Calculated properties

When Hg4ZnSe5 in R-3m is calculated with SevenNet-l3i5 (machine-learned potential) (remark: without LO-TO splitting), the highest optical phonon frequency at Γ is 140 cm⁻¹.